Q: What does r2SCAN+SOC give for a neutral Ge vacancy (next to 1 Ge and 4 Ru) in La2Ru3RhGe4 (P-4m2) (30-atom cell)?
A: The DOS within ~0.4 eV of E$_F$ is 0.547 states/eV per atom.

Task: estimate the BEEF-vdW result for a cadmium atom occupying a manganese lattice site (CdMn) (site 1 of 2) in tetragonal Ti$_3$Mn$_2$ (P4/mmm) (substituted fraction x = 1/16).
Answer: DOS within ~0.4 eV of E$_F$ 1.166 states/eV per atom, spin polarization ratio near the Fermi energy -16.99 %, total spin moment m$_s$ of the cell 3.535 Bohr magnetons and largest local magnetic moment (spin contribution) 0.741 Bohr magnetons

Task: estimate the TPSS result for an aluminum atom occupying a scandium lattice site (AlSc) in trigonal YSc$_2$N$_3$ (P-3m1) (substituted fraction x = 1/8).
Answer: DOS within ~0.4 eV of E$_F$ 0.031 states/eV per atom

Q: What does GGA-PBEsol give for a neutral Al vacancy (site 6 of 6) in Al6N3P2As (Pm) (24-atom cell)?
A: The DOS within ~0.4 eV of E$_F$ is 0.186 states/eV per atom.

Task: estimate the r2SCAN meta-GGA result for a neutral Zr vacancy (next to 2 Ge and 2 P) in Zr4GeP2 (P21/m) (28-atom cell).
Answer: DOS within ~0.4 eV of E$_F$ 0.512 states/eV per atom

Q: What does optB88-vdW give for orthorhombic dicobalt carbide (Pnnm)?
A: The DOS within ~0.4 eV of E$_F$ is 1.051 states/eV per atom.

Task: estimate the DFT-LDA result for monoclinic TiPt$_7$ (C2/m).
Answer: DOS within ~0.4 eV of E$_F$ 0.847 states/eV per atom

Q: What does GGA-PBEsol give for a neutral molybdenum-on-tungsten antisite (MoW) in tetragonal ordered Ta$_3$W$_{0.5}$Mo$_{0.5}$ (I4/mmm) (32-atom host supercell)?
A: The DOS within ~0.4 eV of E$_F$ is 1.073 states/eV per atom.